{"formula": "PdAuIn", "sg": "I4mm", "xc": "DFT-r2SCAN", "distance between the nearest palladium and indium atoms [Å]": 2.80, "distance between the nearest gold and indium atoms [Å]": 2.88}
{"formula": "Mn2Ni9As", "sg": "P4/mmm", "xc": "DFT-r2SCAN", "distance between the nearest manganese and nickel atoms [Å]": 2.50, "Ni–Ni nearest-neighbor distance [Å]": 2.50, "distance between the nearest nickel and arsenic atoms [Å]": 2.51}
{"formula": "Mg3Pd3In", "sg": "#166", "xc": "DFT-r2SCAN", "distance between the nearest magnesium and palladium atoms [Å]": 2.74, "distance between the nearest palladium and indium atoms [Å]": 2.74}
{"formula": "K4MgCdSn2", "sg": "#187", "xc": "DFT-r2SCAN", "distance between the nearest cadmium and tin atoms [Å]": 3.02, "distance between the nearest magnesium and tin atoms [Å]": 3.02, "distance between the nearest potassium and cadmium atoms [Å]": 3.61, "distance between the nearest potassium and magnesium atoms [Å]": 3.63}
{"formula": "TiPd4", "sg": "#87", "xc": "DFT-r2SCAN", "distance between the nearest titanium and palladium atoms [Å]": 2.74}
{"formula": "Ag3GeF8", "sg": "#21", "xc": "DFT-r2SCAN", "distance between the nearest germanium and fluorine atoms [Å]": 1.79, "distance between the nearest silver and fluorine atoms [Å]": 2.15}
{"formula": "Hf5ZrCo6", "sg": "#71", "xc": "DFT-r2SCAN", "distance between the nearest hafnium and cobalt atoms [Å]": 2.73, "distance between the nearest zirconium and cobalt atoms [Å]": 2.76}
{"formula": "Mg4MnSe5", "sg": "#12", "xc": "DFT-r2SCAN", "distance between the nearest magnesium and selenium atoms [Å]": 2.73, "distance between the nearest manganese and selenium atoms [Å]": 2.73}
{"formula": "K3CrF6", "sg": "#225", "xc": "r2SCAN+U", "distance between the nearest chromium and fluorine atoms [Å]": 1.91, "distance between the nearest potassium and fluorine atoms [Å]": 2.46}
{"formula": "ZrRhAl", "sg": "Pnma", "xc": "DFT-r2SCAN", "distance between the nearest rhodium and aluminum atoms [Å]": 2.54, "distance between the nearest zirconium and rhodium atoms [Å]": 2.59}
{"formula": "CaP2", "sg": "P21/c", "xc": "DFT-r2SCAN", "P–P nearest-neighbor distance [Å]": 2.20, "distance between the nearest calcium and phosphorus atoms [Å]": 2.85}
{"formula": "CH6Cl3PZn", "sg": "#1", "xc": "r2SCAN+rVV10", "distance between the nearest carbon and hydrogen atoms [Å]": 1.09, "distance between the nearest phosphorus and hydrogen atoms [Å]": 1.40, "distance between the nearest zinc and chlorine atoms [Å]": 2.21}